r²SCAN run on Ti2Zn5Al (I4/mmm) finished: calculated energy gap = 0.0 eV
r2SCAN+U run on La8Ni3CoO16 (C2/m) (remark: the magnetic order is undecided) finished: largest site-resolved magnetic moment = 2.47 Bohr magnetons, magnetization = 0.03 T, energy advantage of parallel spin alignment over the best alternative arrangement = -110 meV per magnetic atom